Task: estimate the r2SCAN+rVV10 result for Ta2WSeS5 (Cm, No. 8).
Answer: shear modulus of elasticity 35.7 GPa, Young's modulus 88.1 GPa, Poisson coefficient 0.23, density 7.46 g/cm³, bulk modulus of elasticity 39.8 GPa and universal anisotropy 5.9

Q: What does r²SCAN give for Y3CoAg2 (Cmmm, No. 65)?
A: The mean atoms-in-molecules (AIM) charge on Y is 1.53 e, the mean atoms-in-molecules (AIM) charge on Co is -1.57 e and the mean atoms-in-molecules (AIM) charge on Ag is -1.51 e.